DFT results

r2SCAN meta-GGA run on CaInBr6 (Fm-3m) finished: bulk modulus K = 23 GPa
evGW0@PBEsol run on ZnHF (Pmn21) finished: calculated minimum direct band gap = 5.225 eV, median optical excitation energy = 8.893 eV